[DFT (PBEsol)] NaPCO (space group R-3, no. 148) (remark: without LO-TO splitting): highest zone-center phonon = 1077 cm-1
[DFT (PBEsol)] InSb2Te (space group P-1), -1.5% biaxial strain in the (010) plane, other dimensions held (remark: without LO-TO splitting): highest zone-center phonon = 156 cm-1
[EAM (force field)] 4H-Ag (space group P63/mmc, no. 194) (remark: without LO-TO splitting): highest zone-center phonon = 171 cm-1
[DFT (PBEsol)] intermetallic TaVIr6Al4 (space group I4/mmm, no. 139), -1.2% uniaxial strain along [001] (remark: without LO-TO splitting): highest zone-center phonon = 408 cm-1